formula, symmetry, system, functional, lowest zone-center optical phonon frequency (negative if imaginary) [cm⁻¹]
AlNi₂W, "Fm3̄m, #225", pressurized to 4 GPa, EAM (force field), 193.8
C₂HfSi, "P6₃mc, #186", -, DFT (PBE), 46.81
fluorite-type CoSi2, Fm-3m, -, DFT (PBE), 325.0
tellurium-I, -, -0.75% strain applied along the [112̄0] axis, DFT (PBE), 78.58
silicon(IV) sulfide (SiS₂), "P2₁/c, #14", ε_biax = +1% in the (100) plane, PET-OMAD-S+D3(BJ) (machine-learned potential), 82.81
Rb2PdTe2, Immm, -1.5% biaxial strain in the (001) plane, PET-OMat-S (machine-learned potential), 45.39
carborundum (SiC), "P6̄m2, #187", ε_biax = +2.4% in the (0001) plane, GFN1-xTB (tight binding), 11.70
CoPdSi, "Pm, #6", -, SevenNet-0 (machine-learned potential), 77.02
HgS₄Zn₃, "Pm, #6", ε_biax = +2% in the (010) plane, PET-OMAD-S (machine-learned potential), 34.55
Al₉Ta₂Ti, "Fmmm, #69", -, MACE-MPA-0 (machine-learned potential), 88.13
SSeSn₂, "P4/mmm, #123", +1.6% strain applied along the [100] axis, r2SCAN meta-GGA, -117.4
AsCd₂MgP, "P3m1, #156", "uniaxially strained by +3.6% along [112̄0], zero transverse strain", MACE-MPA-0 (machine-learned potential), 39.53
NbSi3C4, P3m1, -, PET-MAD-S 1.6 (machine-learned potential), 118.8
AlTa, "P4/mmm, #123", -1% strain applied along the [001] axis, DFT (PBEsol), 223.2
NiSiV, "F4̄3m, #216", -, PET-OMat-S (machine-learned potential), 281.0
3R-MoSe2, R3m, +0.75% biaxial strain in the (0001) plane, PBE+D3(BJ), 167.7